First-principles data

r2SCAN and r2SCAN+rVV10 gives Ba2MgAsP in #36 a high-frequency dielectric constant of 7.78, a phonon contribution to the static permittivity of 7.85, a refractive index n of 2.79, a double refraction of 0.100, a reflectivity below the band gap of 0.223 and an αel of 25.8 Å³ per formula unit.